Calculated properties

| crystal | space group | case | theory | nearest-neighbour Ru–O distance, charge state +1 [Å] | off-center distance of the Ru dopant, charge state +1 [Å] | nearest-neighbour Ru–O distance, charge state 0 [Å] | off-center distance of the Ru dopant, charge state 0 [Å] | nearest-neighbour Ru–O distance, charge state -1 [Å] | off-center distance of the Ru dopant, charge state -1 [Å] |
|---|---|---|---|---|---|---|---|---|---|
| Dy2O3 | Ia-3 | Ru on Dy's site, on the 8a site with 6 O neighbours at a mean 2.28 Å | DD-RSH-CAM | 2.02 | 0.00 | 2.10 | 0.00 | 2.23 | 0.00 |